First-principles data

- oxidation of the Ge–Si bond in SiGe (modeled as a GeH(OH)2-SiH3 cluster) by H2O2 together with F⁻ in aqueous solution, stepwise oxidation by 1 molar preassociated etchant with 3 added explicit waters: LC-ωPBE-D3(BJ)/SMD//B3LYP-D4 (remark: this method missed its lab check) Gibbs energy of the fifth transition state relative to the separated reactants (Ge-O forms, O-O breaks and 2 H transfers, 25 °C) 97.1 kJ/mol, Gibbs energy of the product complex relative to the separated reactants (25 °C) -446.4 kJ/mol